Calculated properties

* tetragonal PbTiO₃(001) thin film (space group P4mm) with iridium (001) top and bottom electrodes shorted together, 16 cation planes thick, ending in TiO2 below and PbO above, fcc Ir strained to fit the film, abrupt single-domain model, at the bottom electrode: RPBE on r2SCAN+rVV10 geometries (remark: the same calculation in r2SCAN+rVV10 missed its lab check; carriers spilled into the film in r2SCAN+rVV10, so barriers and fields reflect a pinned band edge, not the interface; includes any change in the interface's bonding) electron barrier change ΔΦn upon polarization switching (away from the electrode minus toward it) 1.04 eV
* (001)-oriented polar orthorhombic HfO₂ (space group Pca2_1) between short-circuited nitrogen-terminated TiN(111) electrodes, 8 cation planes thick, rock-salt TiN strained to fit the film, abrupt single-domain model, polarization counted from cubic fluorite: PBEsol with a finer k-mesh on r2SCAN+rVV10 geometries (remark: the same calculation in r2SCAN+rVV10 missed its lab check; an electrode reconstructed; includes any change in the interface's bonding) electron barrier change ΔΦn upon polarization switching (away from the electrode minus toward it) -1.78 eV
* wurtzite-phase Al₀.₈₆Sc₀.₁₄N (0001) layer between two grounded V-terminated VN (111) contacts, 8 cation planes thick, ordered alloy with zigzag chains of the rarer cation, rock-salt VN strained to fit the film, abrupt single-domain model: PBEsol with a finer k-mesh on r2SCAN+rVV10 geometries (remark: the same calculation in r2SCAN+rVV10 missed its lab check; includes any change in the interface's bonding) electron barrier change ΔΦn upon polarization switching (away from the electrode minus toward it) -0.84 eV
* (001)-oriented polar orthorhombic Hf₀.₅Zr₀.₅O₂ (space group Pca2_1) between short-circuited nitrogen-terminated TiN(111) electrodes, 8 cation planes thick, ordered alloy, rock-salt TiN strained to fit the film, abrupt single-domain model, polarization counted from cubic fluorite, with 1/2 O added for each outermost cation at its top interface, at the bottom electrode: LDA on r2SCAN+rVV10 geometries (remark: the same calculation in r2SCAN+rVV10 missed its lab check; an electrode reconstructed; includes any change in the interface's bonding) electron barrier change ΔΦn upon polarization switching (away from the electrode minus toward it) -2.00 eV
* polar Pca2_1 Hf₀.₅Zr₀.₅O₂(001) slab between two RuAl(110) electrodes held at the same potential, 8 cation planes thick, ordered alloy, CsCl-type RuAl strained to fit the film, abrupt single-domain model, polarization counted from cubic fluorite, with 1/2 H added for each outermost cation at its top interface, at the bottom electrode: PBEsol with a finer k-mesh on r2SCAN+rVV10 geometries (remark: the same calculation in r2SCAN+rVV10 missed its lab check; includes any change in the interface's bonding) electron barrier change ΔΦn upon polarization switching (away from the electrode minus toward it) -0.05 eV
* wurtzite Al₀.₆₇Sc₀.₃₃N (0001) film on a Pt(111) bottom contact and under a Pd(111) top contact, electrodes shorted, 8 cation planes thick, ordered alloy with zigzag chains of the rarer cation, fcc Pt and fcc Pd strained to fit the film, abrupt single-domain model, at the bottom electrode: PBEsol with a finer k-mesh on r2SCAN+rVV10 geometries (remark: the same calculation in r2SCAN+rVV10 missed its lab check; includes any change in the interface's bonding) electron barrier change ΔΦn upon polarization switching (away from the electrode minus toward it) -0.31 eV
* a shorted capacitor of wurtzite Al0.67Sc0.33N (0001) on Al(111) and under Ru(0001), 8 cation planes thick, ordered alloy with zigzag chains of the rarer cation, fcc Al and hcp Ru strained to fit the film, abrupt single-domain model, at the top electrode: LDA on r2SCAN+rVV10 geometries (remark: the same calculation in r2SCAN+rVV10 missed its lab check; an electrode reconstructed; includes any change in the interface's bonding) electron barrier change ΔΦn upon polarization switching (away from the electrode minus toward it) -0.49 eV
* a shorted capacitor of wurtzite Al0.67Sc0.33N (0001) between Au(001) electrodes, 8 cation planes thick, ordered alloy with zigzag chains of the rarer cation, fcc Au strained to fit the film, abrupt single-domain model: TASK on r2SCAN+rVV10 geometries (remark: the same calculation in r2SCAN+rVV10 missed its lab check; includes any change in the interface's bonding) electron barrier change ΔΦn upon polarization switching (away from the electrode minus toward it) 0.67 eV
* shorted SrRuO₃(001)/PbTiO₃(001)/SrRuO₃(001) MFM stack (tetragonal P4mm ferroelectric, RuO₂ electrode termination), 17 cation planes thick, ending in PbO, cubic perovskite SrRuO3 strained to fit the film, abrupt single-domain model, with Ca in place of all the outermost cations at its top interface, at the bottom electrode: PBEsol on r2SCAN+rVV10 geometries (remark: the same calculation in r2SCAN+rVV10 missed its lab check; sensitive to spin; a band edge is near the Fermi level in r2SCAN+rVV10, so carriers may spill into the film; includes any change in the interface's bonding) electron barrier change ΔΦn upon polarization switching (away from the electrode minus toward it) 1.06 eV
* (001)-oriented polar orthorhombic HfO₂ (space group Pca2_1) between short-circuited tantalum-terminated TaC(111) electrodes, 8 cation planes thick, rock-salt TaC strained to fit the film, abrupt single-domain model, polarization counted from cubic fluorite: r2SCAN+rVV10 (remark: this method missed its lab check; includes any change in the interface's bonding) electron barrier change ΔΦn upon polarization switching (away from the electrode minus toward it) -0.83 eV, effective screening length -0.059 Å
* wurtzite-phase Al₀.₆₇Sc₀.₃₃N (0001) layer between two grounded Ti-terminated TiN (111) contacts, 8 cation planes thick, ordered alloy with zigzag chains of the rarer cation, rock-salt TiN strained to fit the film, abrupt single-domain model, with Nb in place of the metal of the electrode's first plane at its top interface, at the bottom electrode: RPBE on r2SCAN+rVV10 geometries (remark: the same calculation in r2SCAN+rVV10 missed its lab check; the electrode is strained by up to 5.6%; includes any change in the interface's bonding) electron barrier change ΔΦn upon polarization switching (away from the electrode minus toward it) -1.00 eV
* a shorted capacitor of wurtzite ZnO (0001) between WSi2(110) electrodes, 8 cation planes thick, tetragonal WSi2 strained to fit the film, abrupt single-domain model: PBEsol on r2SCAN+rVV10 geometries (remark: the same calculation in r2SCAN+rVV10 missed its lab check; the electrode is strained by up to 5.8%; carriers spilled into the film in r2SCAN+rVV10, so barriers and fields reflect a pinned band edge, not the interface; includes any change in the interface's bonding) electron barrier change ΔΦn upon polarization switching (away from the electrode minus toward it) -0.92 eV